Simulation summary

crystal & symmetry & system & method & result \\
\hline
Ca₂RuIr₃Si₄ & #115 & yttrium on the calcium site, 1/8 substitution & DFT (r2SCAN) & lattice constant a 4.154 Å; lattice constant c 9.699 Å; mean distance from the doped site to its 18 nearest neighbours 3.226 Å; change in volume per atom -0.159 % \\
MgPb3S2Se2 & R3m & Bi substituting for Pb (next to 6 S), 1 in 12 & DFT (LDA) & calculated gap between filled and empty levels 0.000 eV \\
ErZn2 & Imma & - & DFT-PBEsol & magnetic moment 0.9 μB per atom \\
LaYCrN₄ (100) & #11 & 10.5 Å thin film & DFT (r2SCAN) & calculated band gap 1.5 eV \\